DFT results

LAK on r2SCAN geometries run on amorphous InGaZnO4 (cooled at 270 K/ps), O atom (bonded to 1 In and 2 Ga at 1.82 to 2.31 Å), defect-free, quenched sample 5 (remark: such values missed their lab check; a learned potential made the glass) finished: quadrupole coupling C_Q of ¹⁷O = -3.81 MHz